{"formula": "alpha-AlF3 (01-12), 5-fold coordinated site", "case": "reaction Al(Me2amd)* + F* + H(Me2amd)(g) → Al(Me2amd)2* + HF(g) (Me2amd = N,N'-dimethylacetamidinate) at a top Al atom (originally bonded to 5 F), surface area of 1.92 nm² per cell", "xc": "HSE06-D3(BJ)//r²SCAN+rVV10", "remark": "not checked against measurements; a state may be metastable", "energy of reaction for ligand uptake [eV]": 1.90}
{"formula": "W4 adsorbed on clean wurtzite ZnO(10-10)", "case": "unreacted on the surface", "xc": "rev-vdW-DF2", "remark": "the same calculation in r2SCAN+rVV10 missed its lab check; rests on an intact structure that is metastable against reacting with the surface", "energy of the heaped or upright form less the flat-lying form [eV]": -0.26}
{"formula": "CH3C(O)CHC(O)CH2O* → CH3C(O)CHC(O)CHO* + H* on Cu(111)", "xc": "optB88-vdW//rev-vdW-DF2", "remark": "the same calculation in rev-vdW-DF2 missed its lab check", "activation energy (E_a) relative to the adsorbed reactant state [eV]": 0.94}
{"formula": "amorphous HfO2 surface bearing 6.7 OH groups per nm²", "case": "reaction O-[C4H12NSi]* + HfCl4 → O-HfCl3* + [C4H12NSi]Cl at a full inhibitor layer of bis(dimethylamino)dimethylsilane (bound by SiMe2(NMe2)2 + H* → SiC4H12N* + C2H7N; 1.7 per nm²), less one molecule per cell,, 10 Pa gas pressure, 1.19 nm² cell", "xc": "transition-state theory on r²SCAN+rVV10", "remark": "not checked against measurements; from a constrained structure, not a true saddle; one patch of a glass that a learned potential made; other bonds change too; with estimated vibrations", "base-10 logarithm of the per-site net rate in s⁻¹ at 150 °C, assuming no competing reactions": -9.1, "base-10 logarithm of the per-site net rate in s⁻¹ at 250 °C, assuming no competing reactions": -4.9, "base-10 logarithm of the per-site net rate in s⁻¹ at 350 °C, assuming no competing reactions": -2.0}
{"formula": "gaseous ZrMe3⁻", "case": "singlet, anion of: trimethylzirconium", "xc": "r²SCAN-D4//ωB97X-D3(BJ)", "E_el(S = 1) − E_el(S = 0) [eV]": 0.22}
{"formula": "O-site vacancy in amorphous quaternary In–Ga–Zn–O, In:Ga:Zn = 1:3:2", "case": "168-atom supercell, sample 2, E_F at the CBM, referenced to ½O2", "xc": "HSE06 (relaxed in HSE06)", "remark": "a learned potential made the glass; not checked against measurements", "sum of the lowest formation energy and the long-range migration barrier, charge +2 [eV]": 4.55}
{"formula": "zinc-blende GeSi", "case": "N at the Ge position (N_Ge), host modeled as ordered, neutral charge state, 2S = 1, N in a relaxed off-center position", "xc": "HSE06 (partly with r²SCAN force constants) + T-matrix and Boltzmann transport", "remark": "the same calculation in r2SCAN missed its lab check; leaves out scattering by the defect's spin or reorientation; from a small supercell, whose images affect the defect strongly; the real, disordered material conducts heat much less well", "phonon thermal conductivity at 300 K and a defect density of 1 × 10¹⁷ cm⁻³ [W m-1 K-1]": 132, "κ_lat(300 K) at a defect concentration of 1×10¹⁸ cm⁻³ [W m-1 K-1]": 129, "lattice thermal conductivity at 300 K for a defect concentration of 1 × 10¹⁹ cm⁻³ [W m-1 K-1]": 104, "lattice contribution to the thermal conductivity at 300 K with 1 × 10²⁰ defects per cm³ [W m-1 K-1]": 48.2, "lattice thermal conductivity at 300 K for a defect concentration of 1 × 10²¹ cm⁻³ [W m-1 K-1]": 16.5}
{"formula": "CH3CHNHCH3* → CH3CNHCH3* + H* on Ni/Si-terminated NiSi(111)", "xc": "rev-vdW-DF2", "remark": "the barrier may be too low, as DFT didn't follow the whole path", "d_TS(C-H), breaking bond [angstrom]": 1.74, "TS imaginary mode frequency with a frozen slab (absolute value) [cm-1]": 372, "net Bader charge of the adsorbate at the transition state [e]": -0.68, "E_ZPE(TS) − E_ZPE(IS) [eV]": -0.20}
{"formula": "SiOCH model surface of methylated a-SiO2 (2.8 Si-CH3/nm², 1.4 OH/nm²)", "case": "reaction phenol → OPh* + H* (by O-H scission, opening one of the surface's Si-O bonds), A = 1.45 nm² per cell", "xc": "ωB97M-V//r²SCAN+rVV10 with a CCSD(T) cluster correction", "remark": "not checked against measurements; one patch of a glass that a learned potential made; the slab may have a lower form", "reaction energy from the separated reactants to the adsorbed products [eV]": -0.94}
{"formula": "amorphous Ta2O5 surface bearing 4.7 OH groups per nm²", "case": "reaction [C4H9S]* + Hf(NMe2)4 → NMe2* + [C4H9S]Hf(NMe2)3 (Hf(NMe2)4 = tetrakis(dimethylamido)hafnium) at a full inhibitor layer of butanethiol (bound by BuSH + OH* → C4H9S* + H2O; 3.1 per nm²), 10 Pa gas pressure, 1.27 nm² cell", "xc": "transition-state theory on rev-vdW-DF2//r²SCAN+rVV10", "remark": "not checked against measurements; no saddle was found; one patch of a glass that a learned potential made; the products lie above the transition state; the slab has a lower form; with estimated vibrations", "log10 of the reactive sticking probability at 250 °C": -0.3}
{"formula": "gaseous BH2I", "case": "name: iodoborane", "xc": "binary-encounter-Bethe (BEB) theory on Hartree-Fock orbitals with an ωB97M-V threshold", "remark": "not checked against measurements", "total electron ionization cross section at 10 eV [Å²]": 0.0349, "total electron ionization cross section at 12 eV [Å²]": 0.699, "total electron ionization cross section at 15 eV [Å²]": 2.02, "total electron ionization cross section at 20 eV [Å²]": 4.04, "total electron ionization cross section at 30 eV [Å²]": 6.44, "total electron ionization cross section at 50 eV [Å²]": 7.84}
{"formula": "gas-phase reaction IrH(CO)4 → Ir(CO)4 + H", "xc": "r²SCAN+rVV10//PBE0-D3(BJ)", "remark": "not checked against measurements", "molar enthalpy of reaction at 298 K [kJ mol⁻¹]": 295.3}
{"formula": "one H2 molecule on free-standing monolayer h-BN with a single N vacancy", "case": "the relaxed defect's two sides differ, and one is called the upper, in its physisorption well on the upper side", "xc": "r²SCAN+rVV10", "remark": "the molecule can also react with the sheet", "height of its centre of mass above the sheet's mid-plane [Å]": 2.86, "lateral distance of the center of mass from the defect center [angstrom]": 1.27, "acute angle between the molecule's axis and the sheet's normal [degrees]": 58, "net Bader charge on the molecule [e]": -0.01, "shortest H(molecule)–B(sheet) distance [angstrom]": 3.05, "shortest H(molecule)–N(sheet) distance [angstrom]": 3.28}
{"formula": "a-InGaZnO4 model prepared by cooling at 270 K/ps", "case": "O atom (bonded to 2 In and 1 Ga; 3.27 Å from the defect) at interstitial H (charge +1; as a hydroxyl; nearest metals Zn at 2.6 Å, Zn at 2.6 Å, Zn at 2.7 Å, In at 2.9 Å and Ga at 3.1 Å)", "xc": "r2SCAN", "remark": "such values missed their lab check; a learned potential made the glass", "NQCC C_Q for ¹⁷O [MHz]": 4.09, "asymmetry η_Q of the quadrupole coupling tensor": 0.86}
{"formula": "Na3B20", "sg": "No. 65", "case": "r2SCAN-optimized geometry with lattice parameters c < a < b", "xc": "LAK", "ballistic conductance per unit area across the (001) plane [×10¹⁵ S/m²]": 0.143, "ballistic conductance per unit area across the (100) plane [×10¹⁵ S/m²]": 0.269, "ballistic conductance per unit area across the (010) plane [×10¹⁵ S/m²]": 0.149, "ballistic conductance per unit area across the (110) plane [×10¹⁵ S/m²]": 0.259, "ballistic conductance per unit area across the (101) plane [×10¹⁵ S/m²]": 0.232, "ballistic conductance per unit area across the (011) plane [×10¹⁵ S/m²]": 0.150}
{"formula": "Y + Hg system (two neutral atoms in free space)", "case": "pair potential normalized to the Coulomb repulsion of the bare nuclei, lowest electronic state obtained", "xc": "scalar-relativistic r²SCAN", "remark": "not checked against measurements", "screening function at r = 0.35 Å": 0.0821, "screening function at r = 0.4 Å": 0.0647, "screening function at r = 0.45 Å": 0.0510, "screening function at r = 0.5 Å": 0.0403, "screening function at r = 0.6 Å": 0.0264, "screening function at r = 0.7 Å": 0.0180}
{"formula": "gas-phase silylation RuCp2 + SiH4 → Ru(SiH3)Cp + CpH", "xc": "r²SCAN-D4//ωB97X-D3(BJ)", "remark": "not checked against measurements", "relative enthalpy ΔH of the singlet TS in step 1 of 2 at 298 K (separated reactants as zero) [kJ mol⁻¹]": 140.5}
{"formula": "bare W(110) surface", "case": "reaction HfCl4 → HfCl3* + Cl* at a full inhibitor layer of 3-hexyne (bound by hexyne → C6H9* + ½ H2; 3.4 per nm²), 10 Pa gas pressure, 1.48 nm² cell", "xc": "transition-state theory on optB88-vdW//r²SCAN+rVV10", "remark": "not checked against measurements; the product can fall back, so it assumes a further step that takes 1 s; the top may be a constrained point on the way into the layer; with estimated vibrations", "base-10 logarithm of the per-site net rate in s⁻¹ at 150 °C, assuming no competing reactions": -24.6, "base-10 logarithm of the per-site net rate in s⁻¹ at 250 °C, assuming no competing reactions": -22.6, "base-10 logarithm of the per-site net rate in s⁻¹ at 350 °C, assuming no competing reactions": -21.2}
{"formula": "gaseous Ir(Me-amd)(CO)", "case": "name: carbonyl(N,N'-dimethylacetamidinato)iridium", "xc": "ωB97M-V//ωB97X-D3(BJ)", "cation relaxation energy (E_relaxed − E_neutral geometry) [eV]": -0.33, "energy change of the anion on optimisation from the neutral geometry to a rearranged minimum [eV]": -0.44}
{"formula": "InP (indium phosphide)", "case": "Co at the In position (Co_In), defect charge -1, spin moment 3 μ_B, concentration 1·10²⁰ cm⁻³, neglecting scattering by free electrons and holes", "xc": "PBEsol (partly with r²SCAN force constants) + T-matrix and Boltzmann transport", "remark": "the same calculation in r2SCAN missed its lab check on dopants that give free carriers; leaves out scattering by the defect's spin or reorientation", "mean phonon-defect scattering rate at 0.5 THz (mass perturbation only) [ns⁻¹]": 0.014, "mean phonon-defect scattering rate at 1 THz (mass perturbation only) [ns⁻¹]": 0.29, "mean phonon-defect scattering rate at 1.5 THz (mass perturbation only) [ns⁻¹]": 2.7, "mean phonon-defect scattering rate at 2 THz (mass perturbation only) [ns⁻¹]": 19, "mean phonon-defect scattering rate at 3 THz (mass perturbation only) [ns⁻¹]": 26}
{"formula": "CH3NHC on Rh(111)", "xc": "RPBE//rev-vdW-DF2", "remark": "the same calculation in rev-vdW-DF2 missed its lab check", "formation energy w.r.t. CH4(g) + NH3(g) + H2(g) [eV]": 2.29}
{"formula": "atomic carbon adsorbed on molybdenum (321) with carbon preadsorbed at 9.0 atoms/nm²", "case": "in-plane cell area 1.11 nm²", "xc": "RPBE//rev-vdW-DF2", "remark": "the same calculation in rev-vdW-DF2 missed its lab check on clean surfaces; the surface itself rearranges; the layer rearranges into a higher form than its reference, and a lower one may exist; the search may have missed a lower arrangement of the layer; may include a further rebuilding of the surface", "ΔE_f [CH4(g)/H2(g) reference] [eV]": 2.12, "change in E_ads with respect to the pristine surface (positive = less strongly bound) [eV]": 0.78}
{"formula": "gaseous Nb", "case": "name: niobium atom", "xc": "ωB97M-V//ωB97X-D3(BJ)", "remark": "not checked against measurements; an atom's spin-orbit lowering may be too small", "adiabatic EA [eV]": 0.70}
{"formula": "CH3CHCH* → CH3CCH* + H* on Co/Si-terminated CoSi(100)", "xc": "rev-vdW-DF2", "remark": "a much lower path may exist", "d_TS(C-H), breaking bond [angstrom]": 1.61, "TS imaginary mode frequency with a frozen slab (absolute value) [cm-1]": 648, "net Bader charge of the adsorbate at the transition state [e]": -1.05, "E_ZPE(TS) − E_ZPE(IS) [eV]": -0.18}